Simulation summary

Sr-Ac-Tl compound SrAcTl2 (#38); PBEsol with the coupling to phonons; γ 13.40 mJ/(mol K²)
lanthanum scandium sulfide (LaScS2) (#166); PBEsol with the coupling to phonons; γ 5.43 mJ/(mol K²)
Sr-Cu-Ga compound Sr2Cu2Ga (#166); PBEsol with the coupling to phonons; γ 9.29 mJ/(mol K²)
Cd-In compound Cd6In5 (#123); PBEsol with the coupling to phonons; γ 17.09 mJ/(mol K²)